compound; space group; system; theory; remark; result
Co₈Si (110) surface; I4/mmm; 5.2 Å thick film; DFT (r2SCAN); -; "DOS within ~0.2 eV of E_F 0.659 states/eV per atom; spin polarisation in the vicinity of the Fermi level -43.26 %; maximum spin magnetic moment on a single atom 1.918 Bohr magnetons"
Ru₂CoCu; P6̄m2; neutral Co-on-Cu antisite defect (Co_Cu), 36-atom cell, μ_i = μ_i(pure element); MACE-MPA-0 (machine-learned potential); -; energy of formation -0.02 eV
ScPd₂In₂ (101̄0) surface; P3̄m1; 11.8 Å thick film; CHGNet 0.3.0 (machine-learned potential); -; γ_surf 0.67 J/m2
Hg₃Zn₂SeTe₄; Imm2; -; DFT (PBEsol); without LO-TO splitting; maximum zone-center phonon frequency (no LO-TO splitting) 185 cm-1
Rb₂PdN₂O₄Cl₂ (001) surface; Cmce; 11.6 Å thick film; r2SCAN+SOC; -; calculated electronic band gap 2.37 eV
Sc₂S₃ (001) surface; Fddd; 5.5 Å thick film; r2SCAN+D3(BJ); -; γ_surf 0.83 J/m2
Ti₃WNi₂ (110) surface; P4/mmm; 8.7 Å thick film; DFT (r2SCAN); -; DOS within ~0.2 eV of E_F 1.240 states/eV per atom
In₂Ga₂S₃Se₃ (100) surface; C2; 9.5 Å thick film; hybrid DFT (HSE06); -; calculated electronic band gap 1.51 eV
NdTiGe (001) surface; P4/nmm; 7.8 Å thick film; DFT (r2SCAN); -; net magnetic moment μ 1.40 μ_B/atom
Sn2Mo2S5Se3; Cm; P substituting for S (next to 3 Sn), 1 in 15; r2SCAN+D3(BJ); -; "unit cell dimension a 12.91 Å; lattice parameter b 3.445 Å; length of lattice vector c 12.32 Å; average nearest-neighbor distance at the 3-coordinate dopant site 2.548 Å; lattice volume change on a per-atom basis -0.053 %"
Nb₂PtGa₃; P6₃/mmc; -; PET-MAD-S 1.6 (machine-learned potential); -; "polycrystalline shear modulus in the Voigt-Reuss-Hill approximation 79.32 GPa; Hill Young's modulus E_H 205.1 GPa; elastic stiffness c11 262.3 GPa; elastic stiffness c12 99.81 GPa; elastic stiffness c13 103.9 GPa; elastic stiffness c33 362.5 GPa"
Ge₉Si; I4̄; -; DFT (r2SCAN); -; "unit cell dimension a 8.924 Å; length of lattice vector c 5.647 Å"
Sc₅GeTe₅; P1̄; Se incorporated on the Te sublattice (Se_Te) (site 3 of 3), 1/15 substitution; PET-OMAD-S (machine-learned potential); -; ΔE_sub -0.75 eV
Ca2AgO6At; R3; Se substituting for At, 1 in 4; DFT (r2SCAN); doubtful; ΔE_sub -0.46 eV
SrPd₃P; C2/m; neutral Pd vacancy (V_Pd) (12-fold site), periodic cell with 30 atoms; PBEsol+DMFT; -; "maximum dynamically screened moment of a d shell in the paramagnetic state 0.029 Bohr magnetons; instantaneous d-shell moment (maximum over sites) 0.633 Bohr magnetons"
α-FeSi₂; -; Pt incorporated on the Si sublattice (Pt_Si), 25% Pt-doped; DFT (r2SCAN); -; "unit cell dimension a 2.660 Å; length of lattice vector c 5.403 Å; average nearest-neighbor distance at the 5-coordinate dopant site 2.515 Å; lattice volume change on a per-atom basis 4.230 %"
TaFeGe; P6̄2m; -; hybrid DFT (HSE06); -; DOS within ~0.2 eV of E_F 0.452 states/eV per atom
stannite-type Cu₂HgSnSe₄; -; Nb incorporated on the Sn sublattice (Nb_Sn), 1/4 substitution; hybrid DFT (HSE06); -; ΔE_sub -0.17 eV
FeMn₂Pd₂Ni₃; P2/m; -; DFT (r2SCAN); not the ground state; enthalpy of formation -0.15 eV atom⁻¹
SnGeS2Se2; P222; -; HSE06+D3(BJ); doubtful: it includes the strain energy of another functional's geometry; mixing enthalpy with respect to Pccm SnSSe and Pccm GeSSe 1.878 meV per atom
PdAl4Si; R-3m; (11-20) surface, 8.5 Å film; DFT (r2SCAN); -; γ_surf 1.09 J/m2
HfScNbB₆; P6̄m2; -; OFR2; -; enthalpy of formation -0.97 eV atom⁻¹
Cs₂HgF₆; Fm3̄m; neutral F vacancy (V_F), periodic cell with 36 atoms; DFT (LDA); -; DOS within ~0.4 eV of E_F 0.679 states/eV per atom
CaMg₄Sn₃; P4/mmm; -; AM05; -; DOS within ~0.4 eV of E_F 0.275 states/eV per atom